Calculated properties

3C-SiC, chlorine replacing carbon
functional: G0W0 from r2SCAN + r2SCAN relaxation energies
remark: not converged with the cell's size; not checked against measurements
transition level ε(2+/+) measured from the VBM: 1.83 eV

F_i at the Σ3 (112)[1-10] STGB in CsCl-type RuAl, solute coverage 1.15 atoms/nm²
functional: LAK + Landauer transport
remark: the same calculation in r2SCAN missed its lab check on pure metals' clean boundaries; may not be converged
solute-induced increase in specific grain boundary resistance: 0.139 fΩ m²
resistance-area product: 0.836 fΩ m²
mean probability of electron backscattering at the interface: 53.3 %
Landauer conductance per unit area: 0.6373 ×10¹⁵ S/m²

buckhornite (Pb2BiAuTe2S3), structure optimized with r2SCAN, axes chosen so that b > c > a
functional: hybrid DFT (HSE06)
remark: without dispersion, so weakly bound layers or chains may lie too far apart
resistivity–mean free path product for transport along a, constant-λ approximation: 55.4 ×10⁻¹⁶ Ω m²
product of bulk resistivity and electron mean free path for current along b, with constant mean free path: 73.0 ×10⁻¹⁶ Ω m²
c-axis ρ₀λ figure of merit in the constant-mean-free-path approximation: 26500 ×10⁻¹⁶ Ω m²
resistivity scaling figure of merit ρλ (constant-λ approximation, from orientation-averaged σ): 94.3 ×10⁻¹⁶ Ω m²

non-crystalline In-Zn oxide of metal composition In:Zn = 2:1, O atom (neighbours Zn at 1.97 Å (which has 4 O), In at 2.11 Å (4 O), In at 2.17 Å (6 O); 2.33 Å from the defect) at an O vacancy (charge +2; the missing O was bonded to 3 In and 1 Zn; nearest metals In at 2.1 Å, In at 2.2 Å, Zn at 2.3 Å, In at 2.7 Å and Zn at 3.2 Å)
functional: LAK ΔSCF on r2SCAN geometries
remark: not checked against measurements; a learned potential made the glass; includes a lasting rearrangement of the glass; without the cell's charged background, about 0.2 eV higher per unit of positive charge
core-electron binding energy shift ΔCEBE of O 1s from the O mean in the defect-free film: 0.15 eV

non-crystalline Ga-Zn oxide of metal composition Ga:Zn = 1:1, O atom (bonded to 3 Ga; 2.93 Å from the defect) at an O vacancy holding one H (charge +1; as H on metal; the missing O was bonded to 2 Ga and 2 Zn; nearest metals Ga at 1.8 Å, Zn at 2.0 Å, Ga at 2.5 Å, Zn at 2.7 Å and Zn at 2.9 Å)
functional: DFT (r2SCAN)
remark: not checked against measurements; a learned potential made the glass; without the cell's charged background, about 0.2 eV higher per unit of positive charge; with the core hole its sign may differ
O 1s binding energy shift without final-state effects, relative to the O average in the defect-free film: -0.43 eV
initial-state O 1s core-level binding energy shift relative to the same atom in the defect-free structure: 0.01 eV

thermal ALD of Ru on Ru(0001) from Ru(dmpd)2, then O2, then NH3, doses: 10 Pa for 2 s then 100 Pa for 10 s then 100 Pa for 10 s, with 5 s purges, dmpd: 2,4-dimethylpentadienyl
functional: a mean-field microkinetic model on r2SCAN+rVV10//rev-vdW-DF2 (worse than guessing on published processes)
remark: this model missed its lab check; the model has no sink for the precursor's carbon, so any that stays limits growth; self-limited growth
net Ru GPC at 400 °C: 1.4 atoms/nm²

Si2H6 on a free-standing MoS2 monolayer, molecular adsorption, coverage 0.72 nm⁻²
functional: r2SCAN+rVV10
surface distortion energy: 0.00 eV
adsorbate deformation energy: 0.05 eV
interaction energy of the strained adsorbate and surface in the distortion/interaction analysis: -0.32 eV
non-local van der Waals contribution to the adsorption energy: -0.23 eV

gaseous SnCl4(OMe2)⁺, doublet, in loosely held pieces, cation of: tetrachloro(dimethyl ether)tin
functional: ωB97X-D3(BJ)
ZPVE: 2.248 eV

polar orthorhombic (Pca21) ZrO2 with Be on 3.12% of the cation sites and compensating vacancies on 1.56% of the O sites, Zr31BeO63 SQS (one configuration), (111) film, in-plane strain -2% biaxial, single domain, long axis labelled 1, polarization axis labelled 3 with its sense taken from the fluorite parent
functional: DFT (LDA)
remark: not checked against measurements
substrate-clamped piezoelectric constant d33,f in the out-of-plane direction: -3.21 pm/V

slab model of the tetragonal HfO2 (100) surface (P42/nmc, free-standing, 8 cation layers), hkl in the 3.6 × 3.6 × 5.2 Å cell setting, O → 2 F substitution at a coverage of 1 per 37 Å² on each surface
functional: one-shot HSE06 on r2SCAN+rVV10 orbitals and geometries
remark: not checked against measurements; it may have no barrier to the lower form; rough, as the bare film leaves this phase; only metastable
energy of the exchange reaction between the bare film and HF, evolving H2O, per O replaced by 2 F (negative if exothermic): -2.052 eV

the gas-phase reaction SiH3(NsBu2) → SiH2 + HNsBu2
functional: r2SCAN-D4//PBE0-D3(BJ)
remark: not checked against measurements
heat of reaction at 298 K (ΔH, negative if exothermic): 280.1 kJ/mol

SiH3 adsorbed on bare α-Al2O3(0001), coverage 0.73 per nm², reacted: split into SiH2 (on O) and H (on Al), 1 Si-H bond opened
functional: RPBE-D3//r2SCAN+rVV10
remark: not checked against measurements; other products may be lower
reactive adsorption energy from the gas (negative if exothermic): -1.41 eV

amorphous W45N30O25, melt-quenched, atoms at rest
functional: PBEsol + Kubo-Greenwood
remark: the same calculation in r2SCAN missed its lab check on glasses; the true value may be far higher, owing to localization; not fully relaxed; a learned potential made the glass
residual electrical resistivity: 359 μΩ-cm

H-covered AlN(0001), reaction GaCl3(g) + H* → GaCl2* + HCl(g) (exchange with a surface group; the molecule's Cl atom bonds to the surface group's H atom, and the rest of the molecule stays on the surface) at a surface Al atom, H on three top atoms in four, 1.00 nm² cell
functional: ωB97M-V//r2SCAN+rVV10
remark: not checked against measurements; other bonds change too
reaction energy from separated reactants to separated products: -1.57 eV
energy of reaction from isolated reactants to adsorbed products, before any product desorbs: -1.75 eV
product desorption energy: 0.18 eV

Si(111), with one H on each top Si atom, band of the rock of CH3 bonded to C (mixed with the C-C stretch of CH3 bonded to C; the higher in wavenumber of 2 such; 3 modes per cell) at the reacting site after the step Si-H* + Hf(NEtMe)4 → Si-Hf(NEtMe)3* + HNEtMe, 1.2 nm² cell
functional: DFT (PBEsol)
remark: the product may have lower forms
ω_harm (intensity-weighted mean): 1045 cm⁻¹

O at the Cu(111)/h-BN interface (coherent, 2 BN layers), A = 0.66 nm² per solute, coincidence lattice of 1:1 surface meshes, azimuthal rotation 0°, BN strained by 0.7% and 0.7%
functional: r2SCAN+rVV10
remark: the same calculation in r2SCAN missed its lab check; an idealized interface, with no sites tried inside the BN; includes a transfer of charge that parted faces wouldn't have
Rice-Wang strengthening energy per solute atom (positive = strengthening, negative = embrittling), solute remaining on the BN surface: 3.17 eV
solute-induced change in the work of separation per unit area, with the solute left on the BN fracture surface: 0.77 J m⁻²

α-cristobalite SiO2(101) (4.9 single silanols per nm²) with adsorbed C2H6, molecular adsorption, coverage 0.61 nm⁻²
functional: rev-vdW-DF2//r2SCAN+rVV10
remark: the same calculation in r2SCAN+rVV10 missed its lab check
energy of adsorption, negative when adsorption is favorable: -0.21 eV

gas-phase dissociative electron attachment e⁻ + InMe3(PH3) → InMe2(PH3)⁻ (as loosely held pieces) + CH3
functional: r2SCAN-D4//ωB97X-D3(BJ)
remark: not checked against measurements
thermodynamic threshold energy at 0 K: 1.43 eV

N_O in a-InGaZnO4, where the host O had one 1.92 Å bond to Ga and three bonds to Zn of 1.94, 1.99 and 2.06 Å
functional: HSE06 (relaxed in HSE06)
remark: a learned potential made the glass; not checked against measurements, and a related check on crystals missed; one site in one model
effective U of the defect: -0.31 eV

clean W(110), reaction Hf(NO3)4 → HfN4O12* (with its ring open) at a full inhibitor layer of (dimethylamino)trimethylsilane (bound by SiMe3(NMe2) → SiC5H14N* + ½ H2; 2.0 per nm²), simulation cell cross-section 1.48 nm²
functional: r2SCAN+rVV10
remark: not checked against measurements; other bonds change too; the inhibitors move aside, over an unknown barrier
ΔEr for forming the adsorbed products from the non-interacting reactants: -9.31 eV

short-circuited Al(111)/wurtzite Zn0.67Mg0.33O(0001)/Al(111) capacitor, 8 cation planes thick, ordered alloy with zigzag chains of the rarer cation, fcc Al strained to fit the film, single domain
functional: r2SCAN+rVV10
remark: not checked against measurements
minimum in-plane principal strain applied to the electrode to match the film (positive for tension): -0.5 %
higher principal epitaxial strain of the electrode on the film (tensile positive): -0.4 %

Zn at the Mo Σ3 (111) symmetric tilt GB with [1-10] tilt axis (bcc), area per solute atom of 0.69 nm²
functional: DFT (r2SCAN)
remark: not checked against measurements
free surface segregation energy E_seg (bulk Mo substitutional reference, as-cleaved solute site, exothermic negative): -1.28 eV

isolated neutral He–Y atom pair, lowest-lying state found, measured from the free-atom dissociation limit
functional: scalar-relativistic PBE0
remark: not checked against measurements
interaction potential at an internuclear distance of 0.3 Å: 705.3 eV
interaction potential at an internuclear distance of 0.35 Å: 510.4 eV
interaction potential at an internuclear distance of 0.4 Å: 377.0 eV
interaction potential at an internuclear distance of 0.45 Å: 281.3 eV
interaction potential at an internuclear distance of 0.5 Å: 211.8 eV
interaction potential at an internuclear distance of 0.6 Å: 124.5 eV

V_O in amorphous In-Ga-O (In:Ga = 1:5 at. ratio), sample #7 (180 atoms), Fermi level at the CBM, relative to ½O2
functional: DD-PBE0
remark: a learned potential made the glass; not checked against measurements
min. E_f over sites (charge state +2): 3.94 eV
min. E_f over sites (charge state 0): 2.99 eV

a-In–Ga–Zn–O with cation ratio In:Ga:Zn = 2:1:1, O atom (bonded to 3 Ga; 3.32 Å from the defect) at an O vacancy holding one H (charge +1; as H on metal; the missing O was bonded to 2 Ga and 1 Zn; nearest metals Ga at 1.8 Å, Zn at 1.9 Å, Ga at 2.6 Å, Ga at 2.7 Å and Ga at 3.7 Å)
functional: HSE06 on r2SCAN geometries
remark: such values missed their lab check; a learned potential made the glass
¹⁷O quadrupolar coupling constant C_Q: 6.12 MHz

a parallel bilayer of CdI2-type CaCl2 on InSe in AbbA BcA stacking, sites lettered from the bottom, anions in capitals, strained to a common lattice
functional: r2SCAN+rVV10
remark: not checked against measurements
vertical distance between the nearest atomic planes of adjacent layers: 3.105 Å
electrostatic potential difference (vacuum above minus vacuum below): 111.9 mV
interlayer shear frequency ωS in the rigid-layer model: 17.0 cm⁻¹
interlayer breathing frequency ωLB in the rigid-layer model: 32.7 cm⁻¹
interlayer charge transfer (electrons moved from the lower to the upper layer): -2.33 ×10¹² cm⁻²

LuCd2 (P6/mmm)
functional: RPBE
remark: not checked against measurements; the phonons aren't converged; the lattice has imaginary phonons at 295 K in one or more functionals
resistivity–mean free path product for transport along a, constant-λ approximation: 13.1 ×10⁻¹⁶ Ω m²
c-axis ρ₀λ figure of merit in the constant-mean-free-path approximation: 8.06 ×10⁻¹⁶ Ω m²
direction-averaged ρ₀λ product (constant mean free path approximation): 10.8 ×10⁻¹⁶ Ω m²

h-BN (P63/mmc), Si on B's site, at the measured lattice, charge +1, atom: N with 2 B at 1.44 Å and 1 Si at 1.66 Å, 1.7 Å from the defect
functional: PBEsol ΔSCF on r2SCAN geometries
remark: such values missed their lab check
N 1s binding energy shift with respect to the pristine bulk: 0.84 eV

rutile TiO2 supercell (12 formula units) containing 1 oxygen vacancy and 2 Al substituting for Ti, cell relaxed to zero stress, most favorable configuration found, in space group Pm
functional: HSE06 on r2SCAN+rVV10 geometries
remark: not checked against measurements
calculated bandgap: 3.55 eV

isolated surface vacancy on fcc-Rh(331), bulk-terminated surface
functional: RPBE
remark: the same calculation in r2SCAN missed its lab check on pure metals' adatoms
Em (∥ [-110]): 1.06 eV
E_act for diffusion along [-110] (formation energy + hopping barrier): 1.58 eV
activation energy for migration across [-110]: 1.85 eV
Ea (E_f + Em) for diffusion across [-110]: 2.36 eV

(0001) face of beta-Si3N4 bearing 6.0 NH2 and 6.0 NH species per square nanometre, surface N atom (bonded to H and Si, and to Hf of the adsorbate; accepting an H bond from N; 0.1 Å above the adsorbate-free surface's top heavy atom) beside the adsorbed product of the step N-Hf(NEtMe)3* + N2H4 → N-Hf(NEtMe)2(NHNH2)* + HNEtMe (earlier: Hf(NEtMe)4 binds at N-H and loses NEtMe as HNEtMe), adsorbate coverage of 0.67 per nm²
functional: r2SCAN ΔSCF on r2SCAN+rVV10 geometries
remark: its lab check passed, but had no case like this; the product may have lower forms
N 1s BE (vs. E_vac of the adsorbate-free surface, one-point calibration to experiment): 400.32 eV
N 1s binding energy shift relative to the substrate peak: -0.10 eV
initial-state contribution to the substrate-referenced nitrogen 1s binding-energy shift: -0.16 eV
final-state contribution to the N 1s core-level shift relative to the substrate peak: 0.06 eV

amorphous phase of Al3O3N, reaction Al-O + H2O → Al-OH + H-O of one molecule with one Al-O bond, min. found across such bonds
functional: r2SCAN on r2SCAN+rVV10 geometries
remark: barely checked against measurements; a learned potential made the glass; probably about 0.2 eV too low, to judge by coupled cluster on molecules; the search is unsure in glasses with a metal; the molecule may have easier ways to react; a higher saddle may lie on the way
saddle-point energy (isolated molecule + pristine glass taken as zero): 0.27 eV